Calculations on the neutral Ca vacancy (site 2 of 2) in Ca2YAgSe4 (P2/m) (relative to the pure elements, supercell of 32 atoms) with AM05 (remark: doubtful: it includes the strain energy of another functional's geometry) yield an E_form of 4.78 eV. Calculations on the neutral Ti vacancy in TiCuAl (I4mm) (relative to the pure elements, supercell of 27 atoms) with PET-OMAD-S (machine-learned potential) yield an E_form of 2.33 eV. Calculations on a neutral P-on-Cu antisite (next to 10 Cu and 2 P) in Cu8P (I4/mmm) (27-atom cell, P-rich) with PET-OMAD-S (machine-learned potential) yield an E_form of 0.04 eV. Calculations on a neutral Ni-on-Cu antisite in Rh3Ni3Cu2Al8 (P4/mmm) (32-atom cell, from the pure elements) with HSE06 (remark: doubtful: it includes the strain energy of another functional's geometry) yield an E_form of -0.96 eV. Calculations on neutral H in an interstitial position in ordered Ge0.5Si0.5O2 (I4_1md) (relative to the pure elements, supercell of 48 atoms) with optB88-vdW (remark: doubtful: it includes the strain energy of another functional's geometry) yield an E_form of 3.27 eV. With r2SCAN+rVV10, we obtain for neutral antisite Au on the Pd sublattice in CrPdAu2 (P4/mmm) (relative to the pure elements, supercell of 32 atoms) (remark: doubtful: it includes the strain energy of another functional's geometry) an E_form of 0.27 eV. Calculations on neutral antisite Au on the Hf sublattice in Hf3AuN (Pm-3m) (relative to the pure elements, supercell of 40 atoms) with HSE06 (remark: doubtful: it includes the strain energy of another functional's geometry) yield an E_form of 2.48 eV. Calculations on the neutral Pb vacancy in Zr6Pb2O (P4/mnc) (relative to the pure elements, supercell of 36 atoms) with r2SCAN+rVV10 yield an E_form of 3.69 eV.